compound & system & theory & remark & partial charge of the attacked selenium from Bader analysis [e] & leaving Se Bader charge [e] & partial charge (Bader) on the attacking H of the molecule [e] & atoms-in-molecules (AIM) net charge of the transferred hydrogen [e] \\
\hline
GeSe$_2$ (amorphous) & reaction Se-Se + H2 → Se-H + H-Se of one molecule with one Se-Se bond, at one 2.35 Å bond picked as typical, with the attacked Se bonded to 1 Se and 1 Ge, and the leaving Se to 1 Se and 1 Ge at an angle of 94° to the bond, at the transition state & r2SCAN+rVV10 & a learned potential made the glass; other bonds change too & -0.51 & -0.14 & 0.07 & -0.09 \\